DFT results

According to r²SCAN + transition-state theory with r²SCAN vibrations, IrSi (Pnma) (at stoichiometry) (remark: this method missed its lab check on diffusion in compounds; the perfect crystal would probably distort at 0 K; a lower path may exist; the crystal distorts easily, so it may depend on the cell; may not be converged with the cell's size) has an E$_a$ of Ir net-transport diffusivity (not tracer) at 300 °C, ∥ c of 4.15 eV, a lg D of Ir parallel to c at 100 °C, mass-transport diffusivity rather than tracer diffusivity, D in cm² s⁻¹ of -58.5, a lg D of Ir parallel to c at 300 °C, mass-transport diffusivity rather than tracer diffusivity, D in cm² s⁻¹ of -38.9, a lg D of Ir parallel to c at 400 °C, mass-transport diffusivity rather than tracer diffusivity, D in cm² s⁻¹ of -33.5, a pre-exponential factor of the net-transport (non-tracer) diffusion coefficient of Ir along the c axis of 0.004 cm²/s and an activation volume ΔV* of the net-transport diffusion coefficient of Ir along c (not the tracer coefficient) of 0.62 atomic volumes.